- gas-phase reaction ScEt3 + NH3 → ScEt2(NH2) + C2H6: ωB97M-V//PBE0-D3(BJ) (remark: not checked against measurements; the reactants first form a complex; the barrier from the reactants' complex may be much higher) enthalpy of activation at 298 K (one step, relative to separated reactants) -40.8 kJ/mol, Gibbs free energy of activation at 298 K and 1 bar (one step, relative to separated reactants) 5 kJ/mol, Gibbs free energy of activation at 500 K and 1 bar (one step, relative to separated reactants) 36 kJ/mol, Gibbs free energy of activation at 700 K and 1 bar (one step, relative to separated reactants) 67 kJ/mol
- the gas-phase reaction Hf(OEt)4 → HfH(OEt)3 + MeCHO: ωB97M-V (remark: not checked against measurements; the saddle lies below the separated products) single-step enthalpy barrier at 298 K 197.6 kJ/mol, ΔG‡ (298 K, 1 bar), one step 206 kJ/mol, ΔG‡ (500 K, 1 bar), one step 209 kJ/mol, ΔG‡ (700 K, 1 bar), one step 212 kJ/mol, Δ‡S (one step, 298 K, 1 bar) -27 J/(mol K)
- gas-phase reaction V(OMe)4 → VH(OMe)3 + HCHO: r2SCAN-D4//PBE0-D3(BJ) (remark: not checked against measurements; the saddle lies below the separated products) single-step enthalpy barrier at 298 K 223.4 kJ/mol
- gas-phase reaction InH2(hmds) → InH + SiMe3(NHSiMe3), hmds: bis(trimethylsilyl)amido: ωB97M-V//PBE0-D3(BJ) (remark: not checked against measurements) single-step enthalpy barrier at 298 K 198.1 kJ/mol, ΔG‡ (298 K, 1 bar), one step 197 kJ/mol, ΔG‡ (500 K, 1 bar), one step 198 kJ/mol, ΔG‡ (700 K, 1 bar), one step 199 kJ/mol
- gas-phase reaction Zn(NEt2)2 + H2O → Zn(NEt2)(OH) + HNEt2: CCSD(T)//PBE0-D3(BJ) (remark: not checked against measurements; the saddle lies below the separated products; the reactants first form a complex; the barrier from the reactants' complex may be much higher) enthalpy of activation at 298 K (one step, relative to separated reactants) -25.3 kJ/mol
- gas-phase reaction GaH2(NEtMe) → GaH + HNEtMe: ωB97M(2)//PBE0-D3(BJ) (remark: not checked against measurements) single-step enthalpy barrier at 298 K 253.7 kJ/mol
- the gas-phase reaction Ta(NEt2)5 + NH3 → Ta(NH2)(NEt2)4 + HNEt2: PBE0-D3(BJ) (remark: not checked against measurements; the barrier from the reactants' complex may be much higher) enthalpy of activation at 298 K (one step, relative to separated reactants) 30.8 kJ/mol, entropy of activation at 298 K and 1 bar (elementary step, from separated reactants) -174 J/(mol K)
- gas-phase reaction Al(OiPr)3 → Al(OH)(OiPr)2 + propene: PBE0-D3(BJ) (remark: not checked against measurements) single-step enthalpy barrier at 298 K 253.5 kJ/mol, Δ‡S (one step, 298 K, 1 bar) 20 J/(mol K)
- gas-phase reaction Pt(CH3)2(cod) → Pt(cyclo[CH2CH2CHCHCH2CHCHCH])(CH3) + CH4, cod: 1,5-cyclooctadiene: ωB97M(2)//PBE0-D3(BJ) (remark: the same calculation in ωB97M-V missed its lab check on main-group barriers; a bond opens before this saddle, over an unknown barrier) single-step activation enthalpy at 298 K 232.7 kJ/mol
- the gas-phase reaction P(OiPr)3 → P(OH)(OiPr)2 + propene: r2SCAN-D4//PBE0-D3(BJ) (remark: not checked against measurements) single-step enthalpy barrier at 298 K 212.6 kJ/mol
- NiH(tmeda)Cl + SiH3SiH2Cl product channel of the gas-phase Ni(tmeda)Cl2 + Si2H6 reaction, tmeda: tetramethylethylenediamine: PW6B95-D3(BJ)//ωB97X-D3(BJ) (remark: not checked against measurements; the saddle lies below the separated products) H(TS) − H(separated reactants) at 298 K on the triplet (S = 1) surface 66.6 kJ/mol
- the gas-phase reaction CH3NHCN → CH2NCN + H2: ωB97M-V//PBE0-D3(BJ) (remark: this method missed its lab check on main-group barriers) single-step activation enthalpy at 298 K 397.3 kJ/mol
- gas-phase reaction As(vinyl)3 → AsH(vinyl)2 + C2H2: CCSD(T)//PBE0-D3(BJ) (remark: not checked against measurements) single-step enthalpy barrier at 298 K 346.2 kJ/mol
- gas-phase reaction SiMeCl3 + HF → SiFCl3 + CH4: ωB97M(2)//PBE0-D3(BJ) (remark: not checked against measurements; the barrier from the reactants' complex may be much higher) enthalpy of activation at 298 K (one step, relative to separated reactants) 175.0 kJ/mol
- gas-phase silylation reaction MoOCl3 + Si2H6 → MoO(SiH3)Cl2 + SiH3Cl: r2SCAN-D4//ωB97X-D3(BJ) (remark: not checked against measurements) enthalpy of the doublet transition state relative to the separated reactants at 298 K 84.9 kJ/mol
- gas-phase reaction Ta(OMe)5 → TaH(OMe)4 + HCHO: PBE0-D3(BJ) (remark: not checked against measurements; the saddle lies below the separated products) single-step enthalpy barrier at 298 K 208.4 kJ/mol, Δ‡S (one step, 298 K, 1 bar) 5 J/(mol K)
- gas-phase reaction Al(CH3CH(CH3)O)(CH3)2 + Si(OCH3)(OSiH3)3 → Al(CH3CH(CH3)O)(CH3O)(CH3) + Si(CH3)(OSiH3)3, second reactant: a molecular model of a methoxy group; surface modeled: silica: PW6B95-D3(BJ)//ωB97X-D3(BJ) (remark: not checked against measurements) singlet TS enthalpy relative to isolated reactants (T = 298 K) 2.6 kJ/mol
- gas-phase reaction HF + Si(OSiH3)3 → H + SiF(OSiH3)3, second reactant: a molecular model of an E′ centre, which is a threefold Si with an unpaired electron; surface modeled: silica: PW6B95-D3(BJ)//ωB97X-D3(BJ) (remark: not checked against measurements) enthalpy of the doublet transition state relative to the separated reactants at 298 K 45.7 kJ/mol
- gas-phase reaction Rh(acac)3 → Rh(acac)2(CH3) + CH3C(O)CHCO, acac: acetylacetonate: PBE0-D3(BJ) (remark: the same calculation in ωB97M-V missed its lab check on main-group barriers; a bond opens before this saddle, over an unknown barrier) single-step activation enthalpy at 298 K 240.2 kJ/mol, ΔS‡ at 298 K and 1 bar for one step 12 J/(mol K)
- the gas-phase reaction Al(MeCp)I2 → AlHI2 + cyclo[C(CH2)CHCHCHCH]: RPBE//PBE0-D3(BJ) (remark: the same calculation in ωB97M-V missed its lab check on main-group barriers; a bond opens before this saddle, over an unknown barrier) single-step activation enthalpy at 298 K 173.1 kJ/mol
- the gas-phase reaction Zn(OtBu)2 + HF → ZnF(OtBu) + tBuOH: ωB97M(2)//PBE0-D3(BJ) (remark: not checked against measurements; the saddle lies below the separated products; the reactants first form a complex; the barrier from the reactants' complex may be much higher) enthalpy of activation at 298 K (one step, relative to separated reactants) -47.9 kJ/mol
- abstraction RhCl3(g) + SiH3(g) → RhCl2(g) + SiH3Cl(g): PBE0-D3(BJ)//ωB97X-D3(BJ) (remark: the same calculation in ωB97M-V missed its lab check on activation energies; a ground state's spin is unsure) enthalpy of the doublet transition state relative to the separated reactants at 298 K -234.7 kJ/mol
- gas-phase formation of SiH2IN(CH3)2 and H2 from SiH3N(CH3)2 and HI by protonolysis: PW6B95-D3(BJ)//ωB97X-D3(BJ) (remark: the same calculation in ωB97M-V missed its lab check on activation energies) singlet TS enthalpy relative to isolated reactants (T = 298 K) 94.8 kJ/mol
- gas-phase reaction Rh(acac)3 + NH3 → Rh(NH2)(acac)2 + Hacac, acac: acetylacetonato: ωB97M(2)//PBE0-D3(BJ) (remark: not checked against measurements; the saddle lies below the separated products; a lower saddle may have been missed; the barrier from the reactants' complex may be much higher) enthalpy of activation at 298 K (one step, relative to separated reactants) 109.5 kJ/mol
- the gas-phase reaction NHCHCHNH → NHCHCN + H2: ωB97M(2)//PBE0-D3(BJ) (remark: the same calculation in ωB97M-V missed its lab check on main-group barriers) single-step activation enthalpy at 298 K 404.4 kJ/mol
- the gas-phase ligand exchange CuI + SiH2Cl2 → CuCl + SiH2ClI: PW6B95-D3(BJ)//ωB97X-D3(BJ) (remark: not checked against measurements; the saddle lies below the separated products) singlet TS enthalpy relative to isolated reactants (T = 298 K) 13.4 kJ/mol
- vapor-phase conversion of Al(CH3)2Cl to Al(N(CH3)2)(CH3)Cl by ligand exchange with SiH3N(CH3)2 (byproduct SiH3CH3): PW6B95-D3(BJ)//ωB97X-D3(BJ) (remark: not checked against measurements) singlet TS enthalpy relative to isolated reactants (T = 298 K) -1.2 kJ/mol
- vapor-phase HCl addition to MoOCl3 producing Mo(OH)Cl4: ωB97M-V//ωB97X-D3(BJ) (remark: not checked against measurements) enthalpy of the doublet transition state relative to the separated reactants at 298 K 54.9 kJ/mol
- gas-phase reaction SiH3F → SiHF + H2: r2SCAN-D4//PBE0-D3(BJ) (remark: the same calculation in ωB97M-V missed its lab check on main-group barriers) single-step activation enthalpy at 298 K 256.7 kJ/mol
- gas-phase ligand exchange SiH3N(CH3)2 + AlH3 → SiH4 + AlH2(N(CH3)2): CCSD(T)//ωB97X-D3(BJ) (remark: not checked against measurements) singlet TS enthalpy relative to isolated reactants (T = 298 K) -45.3 kJ/mol
- gas-phase formation of Al(NH2NH)(CH3)2 and H2 from AlH(CH3)2 and N2H4 by protonolysis: ωB97M-V//ωB97X-D3(BJ) (remark: this method missed its lab check on activation energies) singlet TS enthalpy relative to isolated reactants (T = 298 K) 1.8 kJ/mol
- the gas-phase abstraction SiCl(CH3)3 + SiH3 → Si(CH3)3 + SiH3Cl: CCSD(T)//ωB97X-D3(BJ) (remark: the same calculation in ωB97M-V missed its lab check on activation energies) enthalpy of the doublet transition state relative to the separated reactants at 298 K 102.0 kJ/mol